Simulation summary

InMe3 adsorbed on bare monoclinic ZrO2(-111), coverage 0.75 per nm², intact by r2SCAN+rVV10 → shortest C(adsorbate)-Zr(surface) bond length 2.76 Å, shortest In(adsorbate)-O(surface) bond length 2.18 Å, largest change in d(In–C) from the free to the adsorbed molecule 0.101 Å